Simulation summary

According to PBEsol, cubic Ti₄Nb₄Ta₄CoCu₃ (space group P4̄3m, cubic) has a cell volume per atom of 16 A^3/atom.